Computed values

LAK on r²SCAN geometries gives an O atom (bonded to 2 In and 2 Zn; 2.85 Å from the defect) at interstitial H (charge +1; as a hydroxyl; nearest metals Zn at 2.3 Å, In at 2.6 Å, Ga at 2.6 Å, Zn at 2.7 Å and In at 3.0 Å) in amorphous InGaZnO4 (cooled at 270 K/ps) (remark: such values missed their lab check; a learned potential made the glass) a C_Q (e²qQ/h) of ¹⁷O of 2.24 MHz.
r²SCAN predicts that an O atom (bonded to 2 In and 1 Ga; 3.67 Å from the defect) at an O vacancy holding one H (charge -1; as H on metal; the missing O was bonded to 1 Ga and 2 Zn; nearest metals Zn at 2.0 Å, Zn at 2.0 Å, Ga at 2.1 Å, In at 2.6 Å and Ga at 3.3 Å) in amorphous In-Ga-Zn oxide (In:Ga:Zn = 5:1:3) (remark: such values missed their lab check; a learned potential made the glass; metals trap two of the electrons, and in HSE06 such forms are almost never as stable as charge +1) has a C_Q (e²qQ/h) of ¹⁷O of 4.62 MHz and an asymmetry η$_Q$ of the quadrupole coupling tensor of 0.88.